an O vacancy with added H and F near the interface of amorphous Al2O3 on amorphous SiO2 (0.6 Å into the a-Al2O3 from interface 1) was studied in HISS (remark: one site in one model; shallow levels aren't counted; includes a wider rearrangement of the stack), where its preferred charge state for a Fermi level at the valence band top of amorphous Al2O3 equals 2 e and its q at EF = E_CBM of amorphous Al2O3 equals 0.00 e.